DFT results

tetragonal lithium hexafluorotitanate in P4_2/mnm, no. 136, P = 9 GPa by LDA (VWN) → computed band gap 4.55 eV